First-principles data

alpha-dicobalt silicide, (110) face, film thickness 8.8 Å | PBEsol | mean density of states in a window of roughly ±0.2 eV centred on EF 1.041 states/eV per atom | spin polarization P close to the Fermi level -33.90 % | maximum spin magnetic moment on a single atom 1.049 Bohr magnetons
monoclinic intermetallic CrPd2Au6 (space group No. 12), (100) face, film thickness 11.5 Å | TASK (remark: not the ground state) | mean density of states in a window of roughly ±0.2 eV centred on EF 0.337 states/eV per atom | spin polarization P close to the Fermi level 28.80 % | maximum spin magnetic moment on a single atom 4.005 Bohr magnetons
orthorhombic intermetallic Ta3Mo (space group No. 51) | WC | mean density of states in a window of roughly ±0.2 eV centred on EF 0.930 states/eV per atom
tetragonal intermetallic Nb8Ru (space group No. 139), (101) face, film thickness 6.1 Å | GAM | mean density of states in a window of roughly ±0.2 eV centred on EF 1.163 states/eV per atom
tetragonal intermetallic La4YGa5 (space group No. 123), (110) face, film thickness 5.2 Å | PBEsol (remark: doubtful) | mean density of states in a window of roughly ±0.2 eV centred on EF 0.687 states/eV per atom
rhombohedral intermetallic Mg3Ni2In2 (space group No. 166) | r2SCAN | mean density of states in a window of roughly ±0.2 eV centred on EF 0.318 states/eV per atom
MnNi4Ge (space group C2/m), (100) surface, 7.5 Å film | HSE06 | mean density of states in a window of roughly ±0.2 eV centred on EF 0.206 states/eV per atom | spin polarization P close to the Fermi level -13.04 % | maximum spin magnetic moment on a single atom 3.909 Bohr magnetons
orthorhombic intermetallic Pd5Ag3 (space group No. 69), (110) face, film thickness 11.4 Å | PBEsol | mean density of states in a window of roughly ±0.2 eV centred on EF 0.877 states/eV per atom
Sc2Cu2Sn (space group P4/mbm), (101) surface, 7.8 Å film | r2SCAN | mean density of states in a window of roughly ±0.2 eV centred on EF 0.601 states/eV per atom
tetragonal intermetallic LaScAl2 (space group No. 123), (110) face, film thickness 5.0 Å | PBEsol | mean density of states in a window of roughly ±0.2 eV centred on EF 0.829 states/eV per atom
YPd4Sb2 (space group P42/mnm), (001) surface, 10.8 Å film | r2SCAN | mean density of states in a window of roughly ±0.2 eV centred on EF 0.563 states/eV per atom
Ni4Au2Si7 (space group C2/m), (001) surface, 22.4 Å film | r2SCAN | mean density of states in a window of roughly ±0.2 eV centred on EF 0.302 states/eV per atom